{"compound": "MnPt₃Ni₄", "space_group": "P4/mmm, tetragonal", "method": "HSE12s", "remark": "not the ground state", "electronic density of states near the Fermi level (within about 0.2 eV) [states/eV per atom]": 0.299, "electron spin polarization in an energy window around E_F [%]": -34.48, "maximum atom-resolved spin moment [μB]": 4.070}
{"compound": "YbIn2O4", "space_group": "C2/m", "method": "PBEsol", "remark": "doubtful: it relaxed to a cell whose proportions differ from the given one's by over 8%", "average electron effective mass [m_e]": 0.20}
{"compound": "MnRu₄Pb₃", "space_group": "I4/mmm, tetragonal", "method": "PBEsol+DMFT", "largest local d moment surviving at long times in the paramagnet [μB]": 3.868, "maximum instantaneous local moment of a d shell [μB]": 3.988}
{"compound": "α-B₂O₃", "system": "uniaxial [0001] strain of +3%, laterally clamped", "method": "PBEsol", "energy relative to the unstrained structure [meV atom⁻¹]": 0.624, "σ (uniaxial, tension positive) [GPa]": 1.293}